First-principles data

Within LAK + Landauer transport, the B-doped Σ5 (210)[001] symmetric tilt grain boundary in bcc W (replacing W, 1.11 solute atoms per nm²) (remark: the same calculation in r2SCAN missed its lab check on pure metals' clean boundaries; the solute changed the boundary's structure; the functionals differ widely on the added resistance; may not be converged) is found to have a solute contribution to the specific grain boundary resistance of 0.080 fΩ m², a specific resistance (resistance × area) of 1.67 fΩ m², a mean electron reflection probability of 55.6 % and an area-normalized Landauer conductance of 0.3320 ×10¹⁵ S/m².